Simulation summary

Crystal, Symmetry, Theory, Conduction-band effective mass [mₑ]
LaGdCu2O2S2, P4mm, DFT (r2SCAN), 0.52
C10H8CuN10, P21/c, r2SCAN+rVV10, 21.00